Simulation summary

According to r2SCAN+rVV10 on rev-vdW-DF2 geometries, an ordered monolayer of the alcohol C12H26O (R-OH → RO* + ½ H2, R = dodecyl) on bare Au(111) (remark: this kind of calculation missed its lab check; without the herringbone reconstruction) has a packing density with the lowest energy per molecule among 3.92, 4.58 and 5.49 of 4.58 molecules/nm².